Computed values

Task: estimate the RPBE result for Cu diffusion along the (10-11)[1-210] symmetric tilt grain boundary in hcp Ru (remark: the same calculation in r2SCAN missed its lab check).
Answer: energy penalty for substitutional occupancy by Cu relative to its most stable state there 0.00 eV and energy of substitutional Cu paired with an Ru-site vacancy, relative to the lowest-energy Cu state there 1.86 eV

Q: What does r²SCAN give for Cu diffusion along the coincidence interface of Ru(0001) with Si-terminated 3C-SiC(111) (domain-matched at 4:3 surface unit cells, 30° twist, SiC carrying strains of 1.4% and 1.4%) (remark: this method missed its lab check; an idealized interface)?
A: The energy penalty for substitutional occupancy by Cu relative to its most stable state there is 0.00 eV and the energy of substitutional Cu paired with an Ru-site vacancy, relative to the lowest-energy Cu state there is 1.72 eV.

Q: What does RPBE give for copper interfacial diffusion at the coincidence-lattice interface of Rh(111) against Si3N4(0001) in its β phase (domain-matched at 25:3 surface unit cells, 30° twist, Si3N4 carrying strains of 2% and 2%) (remark: the same calculation in r2SCAN missed its lab check; an idealized interface)?
A: The energy penalty for substitutional occupancy by Cu relative to its most stable state there is 0.00 eV, the energy of substitutional Cu paired with an Rh-site vacancy, relative to the lowest-energy Cu state there is 0.78 eV and the relative energy of the Cu interstitial or interstitialcy, referenced to the most stable Cu state there is 0.96 eV.

Task: estimate the RPBE result for Cu diffusion along the Σ5 (310)[001] symmetric tilt grain boundary in fcc Al (remark: the same calculation in r2SCAN missed its lab check).
Answer: energy penalty for substitutional occupancy by Cu relative to its most stable state there 0.10 eV, energy of substitutional Cu paired with an Al-site vacancy, relative to the lowest-energy Cu state there 0.46 eV and relative energy of the Cu interstitial or interstitialcy, referenced to the most stable Cu state there 0.00 eV

Task: estimate the r²SCAN result for Cu diffusion along the coincidence interface between Ir (111) and the O-terminated (0001) face of α-quartz SiO2 (domain-matched at 13:4 surface unit cells, 13.9° twist, SiO2 carrying strains of -0.4% and -0.4%) (remark: this method missed its lab check; an idealized interface).
Answer: energy penalty for substitutional occupancy by Cu relative to its most stable state there 0.06 eV, energy of substitutional Cu paired with an Ir-site vacancy, relative to the lowest-energy Cu state there 0.28 eV and relative energy of the Cu interstitial or interstitialcy, referenced to the most stable Cu state there 0.00 eV